DFT results

- TiSi₄C₄Sn in Cm: r2SCAN meta-GGA ΔHf 0.15 eV atom⁻¹
- zircon-type ScVO4 in I41/amd, -2.4% uniaxial strain along [001]: PET-MAD-S 1.6 (machine-learned potential) total energy per atom referenced to zero strain 5.899 meV atom⁻¹, uniaxial stress (tension positive) -6.766 GPa
- Ba₂SrRhSe₆ in Fm-3m: DFT (PBEsol) volume 28.6 A^3/atom
- PbAg₂GeO₄ in I222, pressure: 12 GPa: r2SCAN meta-GGA volume 13.4 A^3/atom